Simulation summary

Within HSE06 ΔSCF on r²SCAN+rVV10 geometries, a surface Hf atom (bonded to 6 O, and to O of the adsorbate; 3.1 Å below the adsorbate-free surface's top heavy atom) beside the adsorbed product of the step O-HfCl3* + H2O → O-HfCl2(OH)* + HCl (earlier: HfCl4 binds at O-H and loses Cl as HCl) on amorphous HfO2 with 6.7 OH per nm² (coverage 0.84 per nm²) (remark: its lab check passed, but had no case like this; one small patch, and a learned potential made the glass; the product may have lower forms; less sure for a transition metal in a compound) is found to have an E_B(Hf 4f7/2) − E_B(substrate Hf 4f7/2) of 0.64 eV.
A Hf atom (in Cl3Hf; bonded to 3 Cl, and to O of the surface) of the adsorbed product of the step O-H* + HfCl4 → O-HfCl3* + HCl on dried amorphous SiO2, with strained, exposed Si and 1.4 free OH per nm² (coverage 0.69 per nm²) was studied in r²SCAN ΔSCF on r²SCAN+rVV10 geometries (remark: not checked against measurements; one small patch, and a learned potential made the glass; the surface is metastable, as it has a lower form; the product may have lower forms; less sure for a transition metal in a compound), where its ΔBE(Hf 4f7/2) vs. gas-phase HfCl4 (reference Hf bonded to 4 Cl) equals -0.90 eV, its initial-state contribution to the Hf 4f7/2 core-level shift relative to Hf bonded to 4 Cl in gas-phase HfCl4 equals -0.34 eV and its final-state component ΔE_final of the Hf 4f7/2 shift from Hf bonded to 4 Cl in HfCl4 gas equals -0.56 eV.